Task: estimate the PBEsol result for KCu3O2 (space group R-3m) (remark: doubtful).
Answer: electron band mass 1.40 m₀

Task: estimate the PET-MAD-S 1.6 (machine-learned potential) result for SnSi4CGe4 (space group R3m).
Answer: volume per atom 20.4 Å3/atom